DFT results

- aqueous SiF3-CH2Cl, before any attack on the bond shown by the dash: B3LYP-D4/C-PCM Si-C distance (bond to the leaving group) 1.841 Å
- gaseous SiMe3(hfac), name: (hexafluoroacetylacetonato)trimethylsilane: ωB97X-D3(BJ) Si-C distance (center to ligand) 1.859 Å, shortest Si-O distance (center to ligand) 1.707 Å, longest Si-O distance (center to ligand) 3.239 Å, smallest C-Si-C angle 111 degrees, largest C-Si-C angle 114 degrees, smallest C-Si-O angle 75 degrees
- transition state of the gas-phase reaction Ru(C2H5)Cp(CO)2 + Si(CH3)(OSiH3)3 → Ru(CH3)Cp(CO)2 + Si(OSiH3)3(CH2CH3), singlet path; second reactant: a molecular model of a methyl; surface modeled: a low-k organosilicate: ωB97X-D3(BJ) Si-C distance (forming bond) 2.73 Å, Si-C Mayer bond order (forming bond) 0.12
- TS1 for HF₂⁻ cleavage of the Si-C bond in Si(OH)₃-CH₃, a cluster model of low-k organosilicate glass, in water, 2 further explicit waters, etchant at 1 mol/L, associative path; at this point: Si-F forms: B3LYP-D4/C-PCM Si-C distance (bond to the leaving group) 1.857 Å, magnitude of the imaginary frequency 150 cm-1, Si-F distance (forming bond) 2.232 Å, angle between the forming bond and the bond to the leaving group 84 degrees
- an intermediate of the gas-phase ligand exchange Ni(CH2CHCH2)2 + SiH3N(CH3)2 → Ni(CH2CHCH2)(N(CH3)2) + SiH3CH2CHCH2, singlet, with both the old and the new bonds: ωB97X-D3(BJ) Si-C distance (bond that the reaction forms) 1.92 Å, Si-C Mayer bond order (bond that the reaction forms) 0.95
- the first transition state in the aqueous cleavage of the Si-C bond of Si(OSiH3)(OH)2-CH3 (a cluster model of a low-k organosilicate) by water (helped by NH3), 3 further explicit waters, etchant at 1 mol/L, associative path; at this point: Si-O forms and H transfer: B3LYP-D4/C-PCM Si-C distance (bond to the leaving group) 1.875 Å, magnitude of the imaginary frequency 733 cm-1, Si-O distance (forming bond) 1.961 Å, angle between the forming bond and the bond to the leaving group 89 degrees
- gas-phase formation of Si(CH₃)(NH₂)₃ and CH₄ from Si(CH₃)₂(NH₂)₂ and NH₃ by protonolysis: ωB97X-D3(BJ) Si-C distance (reacting bond in the first reactant) 1.87 Å, Si-C Mayer bond order (reacting bond in the first reactant) 1.11, Hirshfeld charge on the Si in the first reactant 0.43 e, H-N distance (reacting bond in the second reactant) 1.01 Å, H-N Mayer bond order (reacting bond in the second reactant) 1.00
- first transition state in the aqueous cleavage of the Si-C bond of SiF3-C2H5 (a cluster model of a low-k film, as made or after a plasma) by acid hydrolysis with H3O⁺, 3 further explicit waters, etchant at 1 mol/L, associative path; at this point: Si-O forms: B3LYP-D4/C-PCM Si-C distance (bond to the leaving group) 1.849 Å, magnitude of the imaginary frequency 132 cm-1, Si-O distance (forming bond) 2.249 Å, angle between the forming bond and the bond to the leaving group 84 degrees